{"formula": "stoppaniite (Be3Fe2Si6O18)", "xc": "r2SCAN+U, quasi-harmonic to first order", "mean linear thermal expansivity α (r2SCAN+U, T = 300 K) [ppm/K]": -0.4, "average linear CTE (300–1000 K, r2SCAN+U) [ppm/K]": 1.1, "Grüneisen γ (r²SCAN+U, 300 K)": -0.11, "isochoric thermal pressure coefficient γ_V at room temperature from r2SCAN with a Hubbard U correction [MPa/K]": -0.22}
{"formula": "trigonal strontium manganese oxide SrMn2O3", "sg": "P-3m1", "xc": "r2SCAN+U, quasi-harmonic to first order", "mean linear thermal expansivity α (r2SCAN+U, T = 300 K) [ppm/K]": 14.8, "average linear CTE (300–1000 K, r2SCAN+U) [ppm/K]": 16.0, "Grüneisen γ (r²SCAN+U, 300 K)": 2.01, "isochoric thermal pressure coefficient γ_V at room temperature from r2SCAN with a Hubbard U correction [MPa/K]": 5.67}
{"formula": "rhombohedral copper beryllium aluminum oxide CuBe3AlO5", "sg": "R3m", "xc": "r2SCAN+U, quasi-harmonic to first order", "mean linear thermal expansivity α (r2SCAN+U, T = 300 K) [ppm/K]": 5.2, "average linear CTE (300–1000 K, r2SCAN+U) [ppm/K]": 7.9, "Grüneisen γ (r²SCAN+U, 300 K)": 1.01, "isochoric thermal pressure coefficient γ_V at room temperature from r2SCAN with a Hubbard U correction [MPa/K]": 3.11, "r2SCAN+U a-axis linear CTE at room temperature [ppm/K]": 5.7, "r2SCAN+U linear CTE along b at room temperature [ppm/K]": 5.7}
{"formula": "Ca3Mo2O7", "sg": "Cc", "xc": "r2SCAN+U, quasi-harmonic to first order", "mean linear thermal expansivity α (r2SCAN+U, T = 300 K) [ppm/K]": 7.6, "average linear CTE (300–1000 K, r2SCAN+U) [ppm/K]": 8.9, "Grüneisen γ (r²SCAN+U, 300 K)": 1.34, "isochoric thermal pressure coefficient γ_V at room temperature from r2SCAN with a Hubbard U correction [MPa/K]": 3.45}
{"formula": "monoclinic lithium chromium oxide Li2CrO3", "sg": "C2/m", "xc": "r2SCAN+U, quasi-harmonic to first order", "mean linear thermal expansivity α (r2SCAN+U, T = 300 K) [ppm/K]": 20.1, "Grüneisen γ (r²SCAN+U, 300 K)": 1.95, "isochoric thermal pressure coefficient γ_V at room temperature from r2SCAN with a Hubbard U correction [MPa/K]": 7.13}
{"formula": "Cd3MnO4", "sg": "I4/mmm", "xc": "r2SCAN+U, quasi-harmonic to first order", "mean linear thermal expansivity α (r2SCAN+U, T = 300 K) [ppm/K]": 13.6, "average linear CTE (300–1000 K, r2SCAN+U) [ppm/K]": 14.7, "Grüneisen γ (r²SCAN+U, 300 K)": 2.06, "isochoric thermal pressure coefficient γ_V at room temperature from r2SCAN with a Hubbard U correction [MPa/K]": 5.99}
{"formula": "tetragonal titanium tantalum oxide TiTaO4", "sg": "I41md", "xc": "r2SCAN+U, quasi-harmonic to first order", "mean linear thermal expansivity α (r2SCAN+U, T = 300 K) [ppm/K]": 3.3, "average linear CTE (300–1000 K, r2SCAN+U) [ppm/K]": 4.4, "Grüneisen γ (r²SCAN+U, 300 K)": 0.80, "isochoric thermal pressure coefficient γ_V at room temperature from r2SCAN with a Hubbard U correction [MPa/K]": 2.19}
{"formula": "monoclinic lanthanum manganese titanium oxide La2MnTiO6", "sg": "P21/c", "xc": "r2SCAN+U, quasi-harmonic to first order", "mean linear thermal expansivity α (r2SCAN+U, T = 300 K) [ppm/K]": 8.5, "average linear CTE (300–1000 K, r2SCAN+U) [ppm/K]": 9.6, "Grüneisen γ (r²SCAN+U, 300 K)": 1.49, "isochoric thermal pressure coefficient γ_V at room temperature from r2SCAN with a Hubbard U correction [MPa/K]": 3.94}